First-principles data

| crystal | symmetry | theory | formation energy [eV per atom] |
|---|---|---|---|
| Si(BF4)2F2 | I-4m2 | DFT (r2SCAN) | -3.1 |